## (11-20)-oriented GaAl2SbAs2 surface (P3m1, no. 156), d_slab = 8.4 Å
PBE results
CBM depth below vacuum: 4.07 eV